At the r2SCAN with HSE06's shift level, amorphous Si28.6B7.1O57.2N7.1 (remark: a learned potential made the glass) shows a calculated Tauc bandgap Eg of 6.78 eV and an index of refraction at 633 nm of 1.502.
According to r2SCAN with HSE06's shift, amorphous Si22.7B12.8O64.5 (remark: a learned potential made the glass) has a calculated Tauc bandgap Eg of 8.38 eV and an index of refraction at 633 nm of 1.455.
At the r2SCAN+rVV10 level, amorphous Ti13.3Nb10.1Zr8.2O68.4 (remark: a learned potential made the glass) shows a volumetric mass density of 4.513 g/cm³, a Young modulus of 105 GPa, an avg. CN of cations of 5.88, a mean nearest-neighbour bond distance of 2.005 Å and a formation energy per atom of -3.22 eV/atom.
At the r2SCAN with HSE06's shift level, amorphous La18Ta6.8Hf6.1Bi5O64 (remark: a learned potential made the glass) shows a calculated Tauc bandgap Eg of 4.13 eV and an index of refraction at 633 nm of 2.132.
At the r2SCAN+rVV10 level, amorphous La19Hf14.4Pb4.6O62 (remark: a learned potential made the glass) shows a volumetric mass density of 7.702 g/cm³, a Young modulus of 91.4 GPa, an avg. CN of cations of 6.31, a mean nearest-neighbour bond distance of 2.334 Å and a formation energy per atom of -3.51 eV/atom.
According to r2SCAN, amorphous iron-cobalt-tantalum (76 at.% Fe, 13 at.% Co and 11 at.% Ta) (remark: a learned potential made the glass) has a volumetric mass density of 9.284 g/cm³, an average coordination number Z of 12.7, a mean nearest-neighbour bond distance of 2.624 Å and a formation energy per atom of 0.107 eV/atom.
At the r2SCAN level, amorphous cobalt-aluminum-boron (73 at.% Co, 12 at.% Al and 15 at.% B) (remark: a learned potential made the glass) shows a volumetric mass density of 7.644 g/cm³, an average coordination number Z of 12.2, a mean nearest-neighbour bond distance of 2.454 Å and a formation energy per atom of -0.0220 eV/atom.
According to r2SCAN+rVV10, amorphous antimony-tellurium (34 at.% Sb and 66 at.% Te) (remark: a learned potential made the glass) has a volumetric mass density of 5.916 g/cm³, a Young modulus of 22.4 GPa, an average coordination number Z of 2.58, a mean nearest-neighbour bond distance of 2.900 Å and a formation energy per atom of 0.00921 eV/atom.
At the r2SCAN with HSE06's shift level, amorphous Nb13.7Te17.4O68.9 (remark: a learned potential made the glass) shows a calculated Tauc bandgap Eg of 3.58 eV and an index of refraction at 633 nm of 2.208.
At the r2SCAN with HSE06's shift level, amorphous Si19.6Al17.4O58.6N4.4 (remark: a learned potential made the glass) shows a calculated Tauc bandgap Eg of 6.11 eV and an index of refraction at 633 nm of 1.588.
According to r2SCAN, amorphous germanium-silicon-tellurium-selenium (43 at.% Ge, 6 at.% Si, 27 at.% Te and 24 at.% Se) (remark: a learned potential made the glass) has a total dielectric constant (electronic + ionic) of 22.4.
At the r2SCAN with HSE06's shift level, amorphous Si23.4Mg16.3O54.9N5.4 (remark: a learned potential made the glass) shows a calculated Tauc bandgap Eg of 5.82 eV and an index of refraction at 633 nm of 1.616.
At the r2SCAN level, amorphous Si50Y38Al12 oxynitride with 15% N (remark: a learned potential made the glass) shows a total dielectric constant (electronic + ionic) of 11.1.
According to r2SCAN, amorphous Zn61In30Sn9 oxide (remark: a learned potential made the glass) has a total dielectric constant (electronic + ionic) of 14.1.
According to r2SCAN, amorphous Si27.6Al7.7Zr5.3O23.8N35.7 (remark: a learned potential made the glass) has a total dielectric constant (electronic + ionic) of 8.94.
At the r2SCAN level, amorphous Zr50B34Ta8W8 (remark: a learned potential made the glass) shows a volumetric mass density of 7.948 g/cm³, an average coordination number Z of 11.3, a mean nearest-neighbour bond distance of 2.836 Å and a formation energy per atom of -0.214 eV/atom.